With DFT (r2SCAN), we obtain for rhombohedral LiFeF$_{6}$ (R$\bar{3}$) a theoretical band gap of 2.07 eV.
Calculations on Al8PAs5Sb2 (R3m) (+1% biaxial strain in the (11-20) plane, other dimensions held) with r²SCAN+D3(BJ) yield a theoretical band gap of 0.75 eV.
With HSE06+D3(BJ), we obtain for In4S3Se2Te (Cm) a theoretical band gap of 0.00 eV.
Experimentally, CuAlTe2 (chalcopyrite, I-42d) has a band gap of 2.06 eV (300 K). Calculations on tetragonal CuAlTe$_{2}$ (P4$_{2}$/m) with PBE0-1/3 yield a theoretical band gap of 3.75 eV.
Calculations on trigonal Ti$_{3}$Ru$_{3}$C$_{4}$ (P3m1) with optPBE-vdW (remark: doubtful: the gap is so narrow that the bands may be crossed or inverted) yield a theoretical band gap of 0.02 eV.
With GAM, we obtain for NiVO4 (Imma) a theoretical band gap of 0.00 eV.
With DFT (PBEsol), we obtain for CoNi5 (P-62m) (+2% biaxial strain in the (0001) plane, other dimensions held) a theoretical band gap of 0.00 eV.
With SG4, we obtain for rhombohedral Sb$_{4}$Te$_{3}$ (R$\bar{3}$m) (shear strain of +5.4% between the [11$\bar{2}$0] and [0001] directions) a theoretical band gap of 0.00 eV.